Ta in an interstitial position in ordered Sc0.125Al0.875N (space group #8) (alloy with ordered site occupancies) was studied in DD-RSH-CAM, where its nearest-neighbour Ta–N distance, charge state -1 equals 2.08 angstrom and its nearest-neighbour Ta–N distance, charge state -3 equals 2.09 angstrom.